First-principles data

Compound  Symmetry  System  Theory  Defect formation energy [eV]
GeSi2N4  P21/m, no. 11  Si_i^{0}, 28-atom simulation cell, with respect to the elemental phases  PET-OMat-S (machine-learned potential)  3.6